| Crystal | Case | Functional | Lowest Wiberg bond order from Ni to the ligand's carbonyl O | Highest Wiberg bond order from Ni to the ligand's carbonyl O | Wiberg bond order from Ni to water |
|---|---|---|---|---|---|
| [Ni(C<sub>5</sub>H<sub>7</sub>O<sub>2</sub>)<sub>2</sub>(H<sub>2</sub>O)<sub>2</sub>] in aqueous solution | octahedral, triplet, ligand bound by 4 carbonyl O; ligand, in any protonation state: acetylacetonate | ωB97M-V/SMD//B3LYP-D4 with no outer waters | 0.19 | 0.20 | 0.13 |